DFT results

When spinel In2MgSe4 is calculated with r2SCAN+rVV10, the minimum optical phonon frequency at q = 0 is 42 1/cm and the maximum phonon frequency ω_max at Γ (with NAC) is 296 1/cm. When monoclinic CsSbO2 in C2/c is calculated with G₀W₀@r2SCAN, the smallest direct energy gap from single-shot GW with r²SCAN orbitals and eigenvalues is 4.38 eV and the ΔEg (direct minus fundamental, G0W0 from r²SCAN) is 0.01 eV. We ran DFT (r2SCAN) on Sc6CrO12 in R-3 and found that its mean atomic volume is 10.9 Å³/atom. We ran r2SCAN+rVV10 on chalcopyrite ZnGeAs2 in I-42d and found that its effective hole mass mh* along the direction of largest mass is 0.32 m₀, its energy separation to the next band at the valence band maximum is 0.09 eV, its minimum CB to CB+1 separation ΔE_min around the CBM is 0.65 eV and its smallest separation ΔE_min to the next band for near-edge hole states is 0.02 eV. Experiment gives it a hole mass of 0.4 m_e (chalcopyrite).